Computed values

rev-vdW-DF2 predicts that N-terminated ε-TaN(10-11) covered with atomic hydrogen (1.12 nm² cell) (remark: not checked against measurements; lies above a mixture of thinner and denser layers in rev-vdW-DF2) has an adlayer formation energy per adsorbate at 10.7/nm², with gas-phase H2 as the reference state of -0.67 eV.